indium(III) phosphide, I<sub>P</sub> defect, atoms exchanged with reservoirs of the pure elements by HSE06 (remark: not checked against measurements) → defect formation energy E^f for a mid-gap Fermi level 0.77 eV, most stable charge state with the Fermi level at midgap 2 e, ΔE<sub>f</sub>(q = +2) with the Fermi energy at the VBM -0.64 eV
2H-molybdenum(IV) selenide [P6<sub>3</sub>/mmc], Ge<sub>Se</sub> defect, atoms exchanged with reservoirs of the pure elements by rev-vdW-DF2 with HSE06 band edges (remark: not checked against measurements) → defect formation energy E^f for a mid-gap Fermi level 2.44 eV, most stable charge state with the Fermi level at midgap -1 e
rhombohedral Bi2Te3 [R-3m], Cu on Bi's site, with the pure elements as reservoirs by r2SCAN+rVV10 with HSE06 band edges (remark: not checked against measurements) → defect formation energy E^f for a mid-gap Fermi level 1.10 eV, most stable charge state with the Fermi level at midgap -2 e
zinc(II) oxide, Mo<sub>Zn</sub> defect, atoms exchanged with reservoirs of the pure elements by rev-vdW-DF2 with HSE06 band edges (remark: an unsure finite-size correction; not checked against measurements) → defect formation energy E^f for a mid-gap Fermi level -0.23 eV, most stable charge state with the Fermi level at midgap 3 e
sinoite (disilicon dinitride oxide), Na<sub>Si</sub> defect, atoms exchanged with reservoirs of the pure elements by r2SCAN with HSE06 band edges + a polaron self-interaction correction (remark: not converged with the cell's size; not checked against measurements) → defect formation energy E^f for a mid-gap Fermi level 7.37 eV, most stable charge state with the Fermi level at midgap -2 e
inverse spinel dizinc stannate [P4<sub>1</sub>22], Sr<sub>Sn</sub> defect, atoms exchanged with reservoirs of the pure elements by rev-vdW-DF2 with HSE06 band edges (remark: not checked against measurements) → defect formation energy E^f for a mid-gap Fermi level 2.29 eV, most stable charge state with the Fermi level at midgap -2 e
GeSi<sub>3</sub> [P-4m2], P<sub>Ge</sub> defect, chemically ordered alloy, elemental reservoirs (Δμ<sub>i</sub> = 0 for all species) by rev-vdW-DF2 with HSE06 band edges (remark: not checked against measurements) → defect formation energy E^f for a mid-gap Fermi level -0.11 eV, most stable charge state with the Fermi level at midgap 1 e
hafnium zirconate [Cmmm], Si<sub>Zr</sub> defect, atoms exchanged with reservoirs of the pure elements by r2SCAN with HSE06 band edges (remark: not checked against measurements) → defect formation energy E^f for a mid-gap Fermi level 4.24 eV, most stable charge state with the Fermi level at midgap 0.00 e
anatase (titania), Ar<sub>i</sub> defect, atoms exchanged with reservoirs of the pure elements by r2SCAN with HSE06 band edges (remark: a lower state may be missing; the guest may have taken a host atom's site; not checked against measurements) → defect formation energy E^f for a mid-gap Fermi level 5.36 eV, most stable charge state with the Fermi level at midgap 2 e
magnesium aluminum oxide spinel [Fd-3m], Cu<sub>i</sub> defect, atoms exchanged with reservoirs of the pure elements by HSE06 (remark: a lower state may be missing; not checked against measurements) → defect formation energy E^f for a mid-gap Fermi level 4.48 eV, most stable charge state with the Fermi level at midgap 1 e, ΔE<sub>f</sub>(q = +3) with the Fermi energy at the VBM -1.75 eV, ΔE<sub>f</sub>(q = +2) with the Fermi energy at the VBM -1.48 eV, ΔE<sub>f</sub>(q = +1) with the Fermi energy at the VBM 0.89 eV
rhombohedral aluminum trifluoride, Ta<sub>Al</sub> defect, atoms exchanged with reservoirs of the pure elements by rev-vdW-DF2 with HSE06 band edges (remark: not checked against measurements) → defect formation energy E^f for a mid-gap Fermi level 3.71 eV, most stable charge state with the Fermi level at midgap 1 e
zinc-blende ZnSe [F-43m], C on Zn's site, with the pure elements as reservoirs by rev-vdW-DF2 with HSE06 band edges (remark: not checked against measurements) → defect formation energy E^f for a mid-gap Fermi level 6.02 eV, most stable charge state with the Fermi level at midgap 0.00 e
alpha-aluminium oxide, As<sub>Al</sub> defect, atoms exchanged with reservoirs of the pure elements by r2SCAN with HSE06 band edges (remark: not checked against measurements) → defect formation energy E^f for a mid-gap Fermi level 8.11 eV, most stable charge state with the Fermi level at midgap 0.00 e
B-Ta2O5 [C2/c], Zr on Ta's site, with the pure elements as reservoirs by r2SCAN with HSE06 band edges (remark: not checked against measurements) → defect formation energy E^f for a mid-gap Fermi level -0.28 eV, most stable charge state with the Fermi level at midgap -1 e
aluminium nitride, Si<sub>Al</sub> defect, atoms exchanged with reservoirs of the pure elements by HSE06 (remark: not checked against measurements) → defect formation energy E^f for a mid-gap Fermi level 0.67 eV, most stable charge state with the Fermi level at midgap 1 e, ΔE<sub>f</sub>(q = +1) with the Fermi energy at the VBM -2.12 eV
h-boron nitride [P6<sub>3</sub>/mmc], Ta<sub>i</sub> defect, atoms exchanged with reservoirs of the pure elements by rev-vdW-DF2 with HSE06 band edges (remark: a lower state may be missing; not checked against measurements) → defect formation energy E^f for a mid-gap Fermi level 5.66 eV, most stable charge state with the Fermi level at midgap 0.00 e
α-trisilicon tetranitride, Fe<sub>i</sub> defect, atoms exchanged with reservoirs of the pure elements by r2SCAN with HSE06 band edges (remark: a lower state may be missing; not checked against measurements) → defect formation energy E^f for a mid-gap Fermi level 3.19 eV, most stable charge state with the Fermi level at midgap 1 e
IGZO [R3m], Re<sub>Ga</sub> defect, atoms exchanged with reservoirs of the pure elements by rev-vdW-DF2 with HSE06 band edges (remark: not checked against measurements) → defect formation energy E^f for a mid-gap Fermi level 2.25 eV, most stable charge state with the Fermi level at midgap 2 e
AlIn<sub>3</sub>As<sub>4</sub> [P-43m], Cr<sub>In</sub> defect, chemically ordered alloy, elemental reservoirs (Δμ<sub>i</sub> = 0 for all species) by r2SCAN+rVV10 with HSE06 band edges (remark: not checked against measurements) → defect formation energy E^f for a mid-gap Fermi level 1.30 eV, most stable charge state with the Fermi level at midgap 0.00 e
molybdenite (molybdenum(IV) sulfide) [P6<sub>3</sub>/mmc], Sn<sub>S</sub> defect, atoms exchanged with reservoirs of the pure elements by HSE06 (remark: not checked against measurements) → defect formation energy E^f for a mid-gap Fermi level 3.11 eV, most stable charge state with the Fermi level at midgap -1 e, ΔE<sub>f</sub>(q = 0) with the Fermi energy at the VBM 3.20 eV, ΔE<sub>f</sub>(q = -1) with the Fermi energy at the VBM 3.83 eV, ΔE<sub>f</sub>(q = -2) with the Fermi energy at the VBM 4.86 eV
CuAu-I AlGaAs<sub>2</sub>, Er<sub>Al</sub> defect, chemically ordered alloy, elemental reservoirs (Δμ<sub>i</sub> = 0 for all species) by HSE06 (remark: the guest's 4f shell is frozen; not checked against measurements) → defect formation energy E^f for a mid-gap Fermi level -0.05 eV, most stable charge state with the Fermi level at midgap 0.00 e, ΔE<sub>f</sub>(q = 0) with the Fermi energy at the VBM -0.05 eV
gallium(III) nitride, Nb<sub>Ga</sub> defect, atoms exchanged with reservoirs of the pure elements by r2SCAN with HSE06 band edges (remark: not checked against measurements) → defect formation energy E^f for a mid-gap Fermi level -0.41 eV, most stable charge state with the Fermi level at midgap 2 e
gallium(III) antimonide, C<sub>Sb</sub> defect, atoms exchanged with reservoirs of the pure elements by HSE06 (remark: an unsure finite-size correction; not checked against measurements) → defect formation energy E^f for a mid-gap Fermi level 2.55 eV, most stable charge state with the Fermi level at midgap -1 e, ΔE<sub>f</sub>(q = -1) with the Fermi energy at the VBM 2.99 eV
romarchite (stannous oxide), Mo<sub>i</sub> defect, atoms exchanged with reservoirs of the pure elements by r2SCAN+rVV10 with HSE06 band edges (remark: an unsure finite-size correction; a lower state may be missing; not checked against measurements) → defect formation energy E^f for a mid-gap Fermi level 3.83 eV, most stable charge state with the Fermi level at midgap 1 e